Computed values

Formula & Symmetry & System & Theory & Remark & Result \\
\hline
GeBi$_{2}$Se$_{2}$Te$_{2}$ & Imm2, orthorhombic & - & DFT (PBEsol) & - & density 7.152 g/cm³; mean distance to the nearest neighbour 2.776 Å; lattice constant a 5.915 Å; lattice constant b 5.980 Å; lattice constant c 11.87 Å \\
PtPd$_{2}$Fe & Fmmm, orthorhombic & ferromagnetic (100) planes stacked antiferromagnetically & BLYP & doubtful: it includes the strain energy of another functional's geometry & energy relative to the ferromagnetic start 70.22 meV per Fe atom \\
SnCO$_{4}$ & R$\bar{3}$m, rhombohedral & - & DFT (r2SCAN) & - & calculated smallest direct gap 2.392 eV \\
TaYC$_{2}$ & R$\bar{3}$m, rhombohedral & - & r2SCAN+SOC & - & density of states at the Fermi level 0.143 states/eV per atom \\